Computed values

We ran r2SCAN+rVV10 on the (10-10) surface of Ba3P (P63/mcm) and found that its work function is 2.44 eV. When a (100)-oriented surface of Ca₃ReN₃ (Cmcm) is calculated with r2SCAN, the work function is 1.85 eV. When a (101̄4)-oriented surface of LaSn₃ (lanthanum tristannide) (R3̄m) is calculated with LDA, the work function is 4.10 eV. When a (310)-oriented surface of ZnSc₁₂N₁₃ (I4/m) is calculated with r2SCAN, the work function is 4.13 eV. We ran r2SCAN on a (103)-oriented surface of PbTh₂O₂ (I4/mmm) and found that its work function is 2.89 eV. We ran r2SCAN on a (112)-oriented surface of ZrRuSi₂ (Cmcm) and found that its work function is 4.38 eV. We ran r2SCAN+rVV10 on a (110)-oriented surface of PbTe₃ (P4/mmm) and found that its work function is 4.60 eV. We ran r2SCAN on the (11-26) surface of Hf6Al7 (R-3m) and found that its work function is 4.12 eV. We ran r2SCAN+U on a (211)-oriented surface of MoReO₆ (Fm3̄m) and found that its work function is 6.53 eV. We ran r2SCAN+rVV10 on the (100) surface of Bi2Nb3Te5 (I-43m) and found that its work function is 4.57 eV. When a (121)-oriented surface of Hf₂AlSi₂ (Immm) is calculated with r2SCAN, the work function is 3.87 eV. We ran r2SCAN on the (102) surface of La3Ag (P4/mmm) and found that its work function is 2.99 eV. When a (210)-oriented surface of In₂BiTe (P4/mmm) is calculated with r2SCAN+rVV10, the work function is 4.33 eV. When a (211)-oriented surface of Co₈Pt (I4/mmm) is calculated with r2SCAN, the work function is 4.60 eV. When the (210) surface of Rh2Ge (Fm-3m) is calculated with r2SCAN, the work function is 4.88 eV. When a (103)-oriented surface of ScCu₂Si₂ (I4/mmm) is calculated with r2SCAN, the work function is 4.51 eV. We ran r2SCAN on the (103) surface of Sc6O5N (Pmmm) and found that its work function is 2.34 eV. When a (0001)-oriented surface of Ti₉Ge₂N₈ (P3̄m1) is calculated with r2SCAN, the work function is 5.53 eV. We ran r2SCAN on a (111)-oriented surface of Rh₂PdIn₃Ge₄ (I4/mmm) and found that its work function is 4.21 eV. When the (001) surface of MgTiB4 (Pmmm) is calculated with r2SCAN, the work function is 3.80 eV. We ran r2SCAN on a (110)-oriented surface of ScGa₂Al (P4/mmm) and found that its work function is 4.10 eV. When a (110)-oriented surface of Sc₃GaC (Pm3̄m) is calculated with r2SCAN, the work function is 2.40 eV. When a (201̄)-oriented surface of FeCoSi₂ (P2₁) is calculated with r2SCAN, the work function is 4.90 eV. We ran r2SCAN on a (101̄3)-oriented surface of ErMg₂SeS₂ (P3̄m1) and found that its work function is 3.10 eV. We ran PBEsol on a (112̄4)-oriented surface of BaCuGe (P6₃/mmc) and found that its work function is 3.03 eV. When a (101)-oriented surface of Be₃P₂Se₂ (I4₁/amd) is calculated with r2SCAN+rVV10, the work function is 5.37 eV. We ran r2SCAN on a (101)-oriented surface of V₃B₈ (Fmmm) and found that its work function is 4.79 eV. We ran r2SCAN on a (101̄2)-oriented surface of ZnTi₃N₂ (P6₃/mmc) and found that its work function is 3.42 eV. When a (0001)-oriented surface of Mg₆GaSi₂ (P3̄m1) is calculated with r2SCAN, the work function is 3.51 eV. When the (0001) surface of RuIr2 (P63/mmc) is calculated with r2SCAN+rVV10, the work function is 5.59 eV. We ran r2SCAN on a (211)-oriented surface of Ca₃AlO (Pm3̄m) and found that its work function is 2.81 eV. When the (102) surface of MoTc2Si (P4/mmm) is calculated with PBEsol, the work function is 4.84 eV.